With PET-OMat-S (machine-learned potential), we obtain for BaCuTiH6 [F-43m] (+1% uniaxial strain along [111]) a volume of 12.8 Å^3/atom.
With r²SCAN, we obtain for WTl2F6 [P-3m1] a density of electronic states g(E) within roughly 0.2 eV on either side of the Fermi level of 1.308 states/eV per atom, an elastic constant C11 of 32.56 GPa, an elastic constant C12 of 41.63 GPa, an elastic constant C13 of 25.13 GPa, an elastic constant C33 of 39.84 GPa and an elastic constant C44 of 12.13 GPa.
Calculations on Ir6CoNi [C2/m] (spins 120° spiral) with DFT-LDA (remark: doubtful) yield an energy referenced to the solution from a parallel initial spin alignment of -0.006 meV per Co atom.
Calculations on Sn3TiSSe7 [P3m1] with DFT-LDA (remark: doubtful: the gap is so narrow that the bands may be crossed or inverted) yield a calculated band gap of 0.03 eV.
Calculations on Ti2ScB6 [P6/mmm] with GGA-PBEsol yield an enthalpy of formation of -1.05 eV/atom.
With SCAN, we obtain for Cs2GeCl2At2 [I4/mmm] an effective mass of electrons of 0.29 m₀.
Calculations on ordered YTi0.5Hf1.5Ir3 [Immm] with MACE-MPA-0 (machine-learned potential) yield a volume of 18.0 Å^3/atom.
With HSE, we obtain for PbZrO3 (lead zirconate) [P2_1/m] (uniaxial strain ε = +2.4% along [010]) a maximum first-shell bond length around lead of 2.338 Å and a mean strain normal to the load axis of -0.533 %.